Computed values

* Ir2PdSi2 (P4/mbm), neutral Pd vacancy, 40-atom cell: r2SCAN meta-GGA mean outward relaxation of the nearest neighbours around the defect -0.038 Å, maximum host-atom displacement Δr_max 0.195 Å
* Ca₂Au₃Sn₂ (C2/m, No. 12), neutral Ca antisite on the Au site (3-fold site), 42-atom cell: r2SCAN meta-GGA mean outward relaxation of the nearest neighbours around the defect -0.050 Å, maximum host-atom displacement Δr_max 0.398 Å
* CsIn₅S₈ (C2/m, No. 12), neutral In-site vacancy (site 3 of 3), 42-atom cell: r2SCAN meta-GGA mean outward relaxation of the nearest neighbours around the defect -0.325 Å, maximum host-atom displacement Δr_max 2.068 Å
* NbWMo₁₄ (P4/mmm, No. 123), neutral Mo-site vacancy (site 4 of 5), 32-atom cell: r2SCAN meta-GGA mean outward relaxation of the nearest neighbours around the defect -0.006 Å, maximum host-atom displacement Δr_max 0.038 Å